Simulation summary

Task: estimate the rev-vdW-DF2 result for the loss of one H atom from adsorbed SiH4 to the Mo(321) surface, leaving SiH3* and H*, at a chlorine precoverage of 7.2 atoms per nm² (slab cell with a surface area of 1.11 nm²).
Answer: Si-H distance in the transition state (breaking bond) 1.89 Å, magnitude of the transition state's imaginary frequency (rigid slab) 298 cm-1, net Bader charge on the adsorbate in the transition state -0.41 e and zero-point correction to the forward barrier -0.04 eV

Task: estimate the rev-vdW-DF2 result for dissociation of adsorbed Si3H8 into adsorbed SiH3SiH2SiH2 and adsorbed H on Ni-terminated δ-Ni2Si(100), axes ordered b < a < c, at a CH2CHCH2 precoverage of 2.9 nm⁻² (slab cell with a surface area of 1.05 nm²) (remark: the layer rearranges into a higher form than its reference, and a lower one may exist).
Answer: Si-H distance in the transition state (breaking bond) 3.00 Å, magnitude of the transition state's imaginary frequency (rigid slab) 133 cm-1, net Bader charge on the adsorbate in the transition state -0.14 e and zero-point correction to the forward barrier -0.05 eV

Task: estimate the rev-vdW-DF2 result for adsorbed SiH3CH3 → adsorbed SiH2CH3 + adsorbed H on Co/Si-terminated CoSi(100) bearing 2.6 acac ligands per nm² (1.56 nm² cell, acac: acetylacetonate).
Answer: Si-H distance in the transition state (breaking bond) 2.13 Å, magnitude of the transition state's imaginary frequency (rigid slab) 385 cm-1, net Bader charge on the adsorbate in the transition state -0.08 e and zero-point correction to the forward barrier -0.07 eV

Task: estimate the rev-vdW-DF2 result for the reaction Si2H6* + Cl* → SiH3SiH2* + HCl* on Si-terminated CoSi2(111) precovered with 9.0 Cl per nm² (slab cell with a surface area of 1.12 nm²) (remark: the barrier may be too high, as the path starts above the reactants' lowest state; the surface itself rearranges; the layer rearranges into a higher form than its reference, and a lower one may exist; may include a further rebuilding of the surface).
Answer: Si-H distance in the transition state (breaking bond) 1.78 Å, H-Cl distance in the transition state (forming bond) 1.64 Å, magnitude of the transition state's imaginary frequency (rigid slab) 785 cm-1, net Bader charge on the adsorbate in the transition state -0.24 e and zero-point correction to the forward barrier -0.08 eV

Task: estimate the rev-vdW-DF2 result for the decomposition of SiH3CH3* to SiH2CH3* + H* over silicon-terminated tetragonal WSi2(112) with preadsorbed fluorine (16.9 atoms/nm²) (slab cell with a surface area of 1.24 nm²) (remark: the layer has a lower arrangement that the search missed; the surface itself rearranges; counts from the reactant's rearranged layer; the top may be too high, as its layer is in a higher form than the reactant's; may include a further rebuilding of the surface).
Answer: Si-H distance in the transition state (breaking bond) 1.91 Å, magnitude of the transition state's imaginary frequency (rigid slab) 637 cm-1, net Bader charge on the adsorbate in the transition state -0.06 e and zero-point correction to the forward barrier -0.03 eV

Q: What does rev-vdW-DF2 give for H elimination from adsorbed SiH4 to adsorbed SiH3 on Si-terminated PtSi(011) (lattice axes b < a < c) carrying 10.1 F/nm² (slab cell with a surface area of 1.58 nm²) (remark: the layer has a lower arrangement that the search missed; the surface itself rearranges; counts from the reactant's rearranged layer; the top may be too high, as its layer is in a higher form than the reactant's; may include a further rebuilding of the surface; the barrier may be too low, as DFT didn't follow the whole path)?
A: The Si-H distance in the transition state (breaking bond) is 2.03 Å, the magnitude of the transition state's imaginary frequency (rigid slab) is 395 cm-1, the net Bader charge on the adsorbate in the transition state is 0.39 e and the zero-point correction to the forward barrier is 0.00 eV.

Q: What does rev-vdW-DF2 give for the reaction SiH3CH3* → SiH2CH3* + H* on Si-terminated NbSi2(10-12) precovered with 13.7 Si per nm² (1.53 nm² cell) (remark: the layer has a lower arrangement that the search missed)?
A: The Si-H distance in the transition state (breaking bond) is 1.79 Å, the magnitude of the transition state's imaginary frequency (rigid slab) is 239 cm-1, the net Bader charge on the adsorbate in the transition state is -0.22 e and the zero-point correction to the forward barrier is -0.06 eV.

Q: What does rev-vdW-DF2 give for cyclo[CH(SiH)CHCHCHCH]* → cyclo[CH(Si)CHCHCHCH]* + H* on the Si-terminated (110) surface of Mo5Si3?
A: The Si-H distance in the transition state (breaking bond) is 2.08 Å, the magnitude of the transition state's imaginary frequency (rigid slab) is 427 cm-1, the net Bader charge on the adsorbate in the transition state is -1.52 e and the zero-point correction to the forward barrier is -0.09 eV.